Simulation summary

Calculations on PtV2Te6 (space group C2/m) with r²SCAN+D3(BJ) yield a lattice constant a of 13.79 angstrom, a b lattice parameter of 3.848 angstrom, a length of lattice vector c of 9.026 angstrom, a volumetric mass density of 7.576 g/cm3, an average nearest-neighbor distance of 2.666 angstrom and a lattice angle β of the conventional cell of 103.6 °.
Calculations on Cs2RuO2Cl4 (space group I4/mmm) with HSE06 hybrid DFT yield a lattice constant a of 7.458 angstrom, a length of lattice vector c of 9.944 angstrom, a volumetric mass density of 3.246 g/cm3, an average nearest-neighbor distance of 2.439 angstrom and a minimum atomic pair distance r_min of 1.693 angstrom.
With r2SCAN meta-GGA, we obtain for a phosphorus-for-tellurium substitution (site 1 of 2) in Sc8Bi3AsTe4 (space group R-3m) (1-in-8 replacement) a lattice constant a of 8.294 angstrom, a length of lattice vector c of 20.24 angstrom, an avg. dopant–NN distance (6 neighbors) of 2.758 angstrom and a ΔV_atom/V_atom of -1.645 %.
Calculations on Ge substituting for Si (10-fold site) in Y5Si3 (space group Fmmm) (1 in 12) with r2SCAN meta-GGA yield a lattice constant a of 10.72 angstrom, a b lattice parameter of 10.72 angstrom and a ΔV_atom/V_atom of 0.331 %.